## Si: silicon with 1 Na added and 3 Si removed, in charge state −1, structure 49fe11
PBEsol results
E − E$_{start}$: -0.73 eV

## HfO2: monoclinic HfO2 with 1 N and 1 O added, in charge state −1, structure 8da005
PBEsol results
E − E$_{start}$: 0.80 eV